Formula  Space group  Theory  Volume per atom [Å^3/atom]
tetragonal Th$_{2}$Ti$_{2}$Sn$_{2}$O$_{3}$  I4/mmm, no. 139  DFT (r2SCAN)  18.5
hexagonal CaCeNi$_{4}$Al$_{2}$  P$\bar{6}$m2, no. 187  DFT (r2SCAN)  17.3
rhombohedral Ti$_{2}$Fe$_{2}$Ru$_{2}$SnSb  R$\bar{3}$m, no. 166  DFT (r2SCAN)  14.7
orthorhombic MnCoB$_{2}$  Pmc2$_{1}$, no. 26  DFT (r2SCAN)  8.0
MnPtO3  R-3  r²SCAN+U  11.4
CrTiF5  C2/c  r²SCAN+U+rVV10  12.8
Ba2YbWO6  Fm-3m  DFT (r2SCAN)  14.8
tetragonal Sc$_{2}$IrIn$_{8}$  P4/mmm, no. 123  DFT (r2SCAN)  22.2
monoclinic Cs$_{3}$Co$_{2}$O$_{5}$  Cm, no. 8  r²SCAN+U  24.1
hexagonal EuPtSi  P$\bar{6}$m2, no. 187  DFT (PBE)  21.9
tetragonal Rb$_{2}$LiCrF$_{5}$  I4/mmm, no. 139  r²SCAN+U+rVV10  14.9
cubic Cs$_{2}$MnF$_{6}$  Fm$\bar{3}$m, no. 225  DFT (PBE)  21.4